DFT results

r2SCAN gives the (0001) surface of DyOF (R-3m) (6.3 Å film) an ionization potential of 4.97 eV.

r²SCAN+D4 gives an isolated sheet of CuSO4 (#11) (number of layers: 3) (remark: not the ground state) a cleaving energy of 0.28 J/m^2.

PBEsol predicts that the (100) surface plane of Y2Au2Bi (#127) (7.9-Å-thick slab) has a N(E) within ~0.2 eV of EF of 0.752 states/eV per atom.

LDA gives the (11-20) surface of HgAsP (R3m) (5.1 Å film) an electron affinity (EA) of 4.16 eV.

HSE06 gives the (010) surface plane of MgPdF4 (#65) (10.0-Å-thick slab) a vacuum work function of 6.22 eV.

MACE-MPA-0 (machine-learned potential) gives a phosphorus substitutional on tellurium (next to 5 Pb and 1 Sn) in Pb3Sn2HgTe6 (#6) (1 in every 12 substituted) a substitution energy E_sub of 1.25 eV.

HISS predicts that Mg5Rh6Bi (Cmmm) has a theoretical energy band gap of 0.00 eV.

r2SCAN predicts that a neutral boron interstitial defect in TaNb6C3N4 (#8) (42-atom host supercell, chemical potentials taken from the elemental phases) has an E_f of -1.90 eV.

r2SCAN gives the (110) surface of TiTa2C2 (C2/c) (4.4 Å film) a vacuum work function of 3.26 eV.

HISS+SOC gives the (001) surface of BaAsF (Cmcm) (8.7 Å film) a theoretical energy band gap of 0.00 eV.

r²SCAN-L predicts that a neutral helium interstitial defect in K3CaHP2O8 (#12) (30-atom host supercell, chemical potentials taken from the elemental phases) (remark: doubtful: it includes the strain energy of another functional's geometry) has an E_f of 0.32 eV.

PET-MAD-S 1.6 (machine-learned potential) predicts that a silicon substitutional on carbon (next to 2 Ta and 4 Ti) in TaTi4C5 (#87) (1 in every 15 substituted) has a substitution energy E_sub of 3.18 eV.

r²SCAN+rVV10 predicts that the (100) surface plane of CaNi2P4 (#70) (5.1-Å-thick slab) has a vacuum work function of 4.41 eV.

r²SCAN+rVV10 gives the (010) surface of NiSi (Pmmn) (9.8 Å film) (remark: doubtful: it includes the strain energy of another functional's geometry) a γ_surf of 2.07 J/m^2.

AM05 predicts that a gallium substitutional on indium in Ni3Sn-type Ti3In (1 in every 6 substituted) (remark: doubtful: it includes the strain energy of another functional's geometry) has a substitution energy E_sub of -0.63 eV.

HSE06 predicts that the (001) surface plane of CaIn3Bi2 (#15) (17.9-Å-thick slab) (remark: doubtful: the cells may differ in a second way, such as a distortion that only some of them made, so their differences needn't come from the stated change) has a N(E) within ~0.2 eV of EF of 0.371 states/eV per atom.